First-principles data

With rev-vdW-DF2, we obtain for O-precovered Mo(110) (10.7 O per nm²) with adsorbed MoO₂I₂ (lateral cell area: 1.12 nm²) (remark: the layer rearranges into a higher form than its reference, and a lower one may exist; it may split as it lands; the layer has a lower arrangement that the search missed) a shortest Mo(adsorbate)–Mo(surface) bond length of 2.55 Å, a shortest adsorbate-to-substrate I–Mo bond distance of 2.84 Å, a shortest adsorbate-to-substrate O–Mo bond distance of 2.06 Å, a largest Mo-I bond length inside the adsorbate of 2.95 Å and a largest Mo-O bond length inside the adsorbate of 2.12 Å.
With rev-vdW-DF2, we obtain for MoO(ads) on β-Mo₂N(001) (Mo/N-term.) a shortest Mo(adsorbate)–Mo(surface) bond length of 2.59 Å, a shortest adsorbate-to-substrate O–Mo bond distance of 2.02 Å and an intra-adsorbate Mo–O bond length of 1.83 Å.